Simulation summary

Ag2CuAl9 [P4/mmm, #123], ε_biax = +2.4% in the (001) plane by r²SCAN -> electronic DOS in a window of about ±0.4 eV centered on the Fermi energy 0.341 states/eV per atom, elastic strain energy 9.273 meV per atom, mean in-plane stress σ_∥ (positive = tensile) 3.994 GPa
Hf2ZrNbO8 [Pmm2, #25] by r²SCAN (remark: doubtful) -> electronic DOS in a window of about ±0.4 eV centered on the Fermi energy 0.307 states/eV per atom